Computed values

crystal; symmetry; functional; result
Lu2OCl4; P42/n; HSE06; calculated band gap 5.88 eV
VLi₂O₃; C2/m; r2SCAN+U; bulk modulus 118 GPa